Computed values

With HSE06, we obtain for Ge at the Pb position (GePb) in tetragonal PbTiO<sub>3</sub> (1 out of 8) (remark: doubtful: it includes the strain energy of another functional's geometry) a substitution energy of 0.45 eV.